Simulation summary

Compound	Case	Theory	Remark	net Bader charge of the hafnium atom in the ground state [e]
fluorinated m-HfO2(-111) at a coverage of 18.3 F atoms nm⁻²	surface Hf atom (bonded to 5 F and 2 O, and to O of the adsorbate; 1.0 Å below the adsorbate-free surface's top heavy atom) beside intact adsorbed SiMe3(OMe), coverage 0.76 per nm²	r2SCAN on r2SCAN+rVV10 geometries	the surface is metastable, as it has a lower form; a bond of the surface opens	2.80